HSEsol gives cubic BaZrO3 (Pm-3m) an ε_inf of 4.29. Experiment gives it an electronic permittivity of 4.
HSE06+D3 gives beta-CdP2 (P43212) an ε_inf of 8.20. In the lab, CdP2 (tetragonal) shows an electronic permittivity of 8.1 (single crystal, in the basal plane, 300 K, infrared reflectivity oscillator fit).
HSE06+D3 predicts that orthorhombic GdFeO3 has an ε_inf of 5.12.
DFT (PBE) predicts that Be2(BO3)(OH) (No. 61) has an ε_inf of 2.61.
HSEsol predicts that wolframite-type MnMoO4 (P2/c) has an ε_inf of 5.59.
HSE06 hybrid DFT predicts that manganese niobium oxide (MnNb2O6) (No. 60) (lattice parameters and atomic positions from r2SCAN+U) (remark: on the structure from r²SCAN+U) has an ε_inf of 4.83.
RPBE gives C (Fd-3m) an ε_inf of 5.90. Experimentally, C (Fd-3m) has an electronic permittivity of 5.7 (diamond, square of refractive index).
RPBE gives barium samarium titanium oxide (BaSm2Ti4O12) (No. 6) an ε_inf of 5.61.
HSE06 hybrid DFT gives orthoferrite YbFeO3 (Pnma) an ε_inf of 5.04.
B3LYP gives cubic perovskite RbMnF3 an ε_inf of 2.27. In experiments on it, the electronic permittivity is 2.1 (300 K, infrared reflectivity).
PBE0 gives LiH (Fm-3m) an ε_inf of 3.94. As measured, it has an electronic permittivity of 3.6 (NaCl type, infrared reflectivity oscillator fit).
r2SCAN meta-GGA gives beryllium telluride (BeTe) (No. 216) (lattice parameters and atomic positions from r2SCAN+rVV10) an ε_inf of 6.90. Experiment gives it an electronic permittivity of 7 (zinc blende, 298 K, infrared reflection).